DFT results

[a search for surface states (r²SCAN+rVV10)] NaCl-type barium polonide: theoretical reach of empty surface states into the gap = 0.00 eV, theoretical reach of filled surface states into the gap = 0.03 eV, theoretical part of the gap that surface states fill = 0.03 eV